crystal & system & theory & remark & surface reaction energy ΔE, each adsorbate in its own cell [eV] \\
\hline
reaction Mo(CO)6* → Mo(CO)5* + CO* on Si-terminated tetragonal MoSi2(112) precovered with 15.7 Si per nm² & surface cell area 1.65 nm² & r2SCAN+rVV10//rev-vdW-DF2 & this method puts whole depositions too far uphill; the surface itself rearranges; the layer rearranges into a lower form than its reference; the search may have missed a lower arrangement of the layer; the layer is metastable & -0.39 \\